GGA-PBEsol predicts that La3CuAl3Ge2 (lanthanum copper aluminum germanide) (space group P-62m) has a lowest optical phonon at the zone centre (negative if imaginary) of 71.00 cm⁻¹, a resistivity from phonons at 300 K (in the basal plane) of 80.63 μΩ cm, a resistivity from phonons at 300 K (along c) of 118.7 μΩ cm, an electron-phonon coupling constant λ of 0.665 and an electrons' mean free path at 300 K of 3.046 nm.
PET-OMAD-S (machine-learned potential) gives HfTaGaC (hafnium tantalum gallium carbide) (space group P-3m1) a shear modulus (Hill average) of 98.15 GPa, a Young's modulus (Hill average) of 243.8 GPa, an elastic constant C11 of 273.1 GPa, an elastic constant C12 of 86.14 GPa, an elastic constant C13 of 109.7 GPa and an elastic constant C33 of 258.5 GPa.
LDA predicts that ordered CdGeP1.5Sb0.5 (space group C2) has an electron effective mass of 0.05 electron masses.
r²SCAN gives BaCu2Al (space group R-3m) (+0.75% uniaxial strain along [0001]) a calculated band gap of 0.00 eV.
GGA-PBEsol predicts that B1 VC (sheared by +2.25% between the [110] and [001] axes) has a lowest optical phonon at the zone centre (negative if imaginary) of 571.4 cm⁻¹.
LDA predicts that CaPtPb2O6 (calcium platinum lead oxide) (space group Cmmm) (uniaxial [100] strain of +1.5%) (remark: doubtful: the average over energy may be far from the value at the Fermi level itself, and can even change the other way) has a density of states within about 0.2 eV of the Fermi level of 0.305 states/eV per atom.
r²SCAN gives MoSe3 (molybdenum selenide) (space group Imma) a density of states within about 0.2 eV of the Fermi level of 0.682 states/eV per atom.
LDA predicts that intermetallic NaLiAgBi (space group F-43m) (using the NaLiAgSb cell parameters) (remark: without LO-TO splitting) has a highest zone-center phonon of 285 cm⁻¹.
HSE predicts that ordered ZnS0.5Te0.5 (space group R3m) has a calculated smallest direct gap of 1.290 eV.
MS-PBEl predicts that intermetallic Zr2MoCu (space group P4/mmm) has a density of states within about 0.2 eV of the Fermi level of 0.874 states/eV per atom and a mean Fermi velocity of 3.695 10⁵ m/s.
LDA predicts that BaPdZnIn (space group R3m) (on the lattice of BaAuZnIn) has a density of states within about 0.2 eV of the Fermi level of 0.598 states/eV per atom and a mean Fermi velocity of 4.563 10⁵ m/s.
PET-OMAD-S (machine-learned potential) gives InAl2BN4 (space group P-42m) (uniaxially strained by +3.6% along [001], zero transverse strain) an energy relative to the unstrained cell of 12.31 meV/atom and a uniaxial stress, positive in tension of 10.69 GPa.
MACE-MPA-0 (machine-learned potential) predicts that NbPdGe (niobium palladium germanide) (space group P-62m) has a shear modulus (Hill average) of 65.16 GPa, a Young's modulus (Hill average) of 174.6 GPa, an elastic constant C11 of 254.2 GPa, an elastic constant C12 of 137.7 GPa, an elastic constant C13 of 159.1 GPa and an elastic constant C33 of 215.4 GPa.
r²SCAN+SOC predicts that HfTaGe4 (space group C2/m) has a density of states within about 0.2 eV of the Fermi level of 0.408 states/eV per atom.
GGA-PBEsol predicts that ordered Mg0.25Cd0.75S (space group P-43m) has a static dielectric constant of 8.8.
PET-OMAD-S (machine-learned potential) gives Rh2CuSi (rhodium copper silicide) (space group Fm-3m) a volume of 12.3 Å³ per atom.
r²SCAN predicts that Ca2ZnO3 (space group Cc) has a density of 3.493 g/cm³, a mean distance to the nearest neighbour of 2.070 Å, a lattice constant a of 6.072 Å, a lattice constant b of 10.56 Å, a lattice constant c of 6.044 Å and a β of the conventional cell of 108.3 °.
GGA-PBEsol gives AlAsO4 (space group P3121) a lowest optical phonon at the zone centre (negative if imaginary) of 45.91 cm⁻¹, a mean electronic relative permittivity of 2.731, a long-wavelength refractive index (mean over directions) of 1.653 and a birefringence (extraordinary less ordinary index) of 0.016. In experiments on it, the refractive index is 1.596 (trigonal, at 589.6 nm).
GGA-PBEsol predicts that NiAuTe (nickel gold telluride) (space group F-43m) has a density of states within about 0.2 eV of the Fermi level of 0.504 states/eV per atom, a mean Fermi velocity of 6.327 10⁵ m/s, a shear modulus (Hill average) of 12.48 GPa, a Young's modulus (Hill average) of 36.20 GPa, an elastic constant C11 of 143.5 GPa and an elastic constant C12 of 108.4 GPa.
LDA predicts that intermetallic Mg8Cu2AlZn (space group P422) (uniaxial [001] strain of -1%) has a density of states within about 0.4 eV of the Fermi level of 0.368 states/eV per atom.
GGA-PBEsol predicts that Rh3Pd (space group I4/mmm) has a phonon-limited resistivity at 300 K of 9.0 μΩ cm.
PBEsol+SOC gives MgScCu2 (space group P4/mmm) a density of states within about 0.2 eV of the Fermi level of 0.569 states/eV per atom.
GGA-PBEsol predicts that CaMgS2 (space group R-3m) has an elastic constant C33 of 125.3 GPa, an elastic constant C44 of 47.47 GPa, a Poisson's ratio (Hill average) of 0.239, a longitudinal speed of sound in a polycrystal of 6.893 km/s, a transverse speed of sound in a polycrystal of 4.039 km/s and an elastic Debye temperature of 492.9 K.
LDA gives intermetallic NbMoW2 (space group P4/mmm) a density of states within about 0.4 eV of the Fermi level of 0.452 states/eV per atom.
RS-DDH gives ordered Cd0.5Hg0.5S (space group I-42d) (biaxial ε∥ = +1.5%, (100) plane) a calculated band gap of 1.07 eV.
r²SCAN gives Sc2C (scandium carbide) (space group P-3m1) (biaxial ε∥ = +1%, (0001) plane) (remark: without LO-TO splitting) a highest zone-center phonon of 459 cm⁻¹.
LDA predicts that LaYTl2S4 (lanthanum yttrium thallium sulfide) (space group P2/m) has a calculated band gap of 1.51 eV.
GGA-PBEsol predicts that Al4As3Sb (space group Amm2) has a formation energy of -0.32 eV per atom.
GGA-PBEsol predicts that In4PAs2Sb (space group P-4m2) has a shear modulus (Hill average) of 25.11 GPa, a Young's modulus (Hill average) of 65.26 GPa, an elastic constant C11 of 92.51 GPa, an elastic constant C12 of 27.69 GPa, an elastic constant C13 of 42.94 GPa and an elastic constant C33 of 75.89 GPa.
HISS predicts that Sn2Se3S (space group Fmm2) has a volume of 24.8 Å³ per atom.
LDA predicts that ordered Pt5Si0.5Ge0.5 (space group P-1) (remark: doubtful: it includes the strain energy of another functional's geometry) has a formation energy of -0.20 eV per atom.
r²SCAN gives MgZn5S4Se2 (space group P3m1) (-1% biaxial strain in the (0001) plane) a volume of 20.8 Å³ per atom.